First-principles data

- CoSc$_3$C$_4$ (Immm), -3% uniaxial strain along [100], other dimensions held: PET-OMat-S (machine-learned potential) energy relative to the unstrained cell 9.012 meV/atom, uniaxial stress, positive in tension -8.975 GPa
- C, ultrathin sheet, +1% uniaxial strain in its plane, at right angles to a shortest lattice vector: GFN1-xTB (tight binding) energy relative to the unstrained cell 2.788 meV/atom, uniaxial stress, positive in tension 3.403 N/m
- CdZn7S6Te2 (P3m1), +0.5% biaxial strain in the (11-20) plane: PET-OMAD-S (machine-learned potential) energy relative to the unstrained cell 0.394 meV/atom, mean in-plane stress, positive in tension 0.565 GPa
- LiKSe (P4/nmm), +1.6% uniaxial strain along [100]: PET-OMat-S (machine-learned potential) energy relative to the unstrained cell 0.785 meV/atom, uniaxial stress, positive in tension 0.629 GPa